Crystal & System & Method & Remark & XPS chemical shift of Zn 2p3/2 from the substrate component [eV] & Zn 2p3/2 core-level shift excluding final-state screening, relative to the same line of the substrate [eV] & Relaxation contribution to the Zn 2p3/2 chemical shift with respect to the substrate peak [eV] \\
\hline
fluorinated wurtzite ZnO(10-10), with 11.9 F per nm² & surface Zn atom (bonded to 2 F and 2 O, and to Cl of the adsorbate; 1.3 Å below the adsorbate-free surface's top heavy atom) beside reacted TiCl4 (split into Cl3Ti (on F, O and Zn) and Cl (on Zn)), coverage 0.75 per nm² & r²SCAN ΔSCF on r²SCAN+rVV10 geometries & its lab check passed, but had no case like this; the surface is metastable, as it has a lower form; other products may be lower & 0.67 & 0.09 & 0.58 \\